{"compound": "fluorite-type PtSn2", "system": "Fe_Pt center, 1 out of 8", "method": "DFT (LDA)", "remark": "doubtful", "N(E) within ~0.4 eV of EF [states/eV per atom]": 0.388}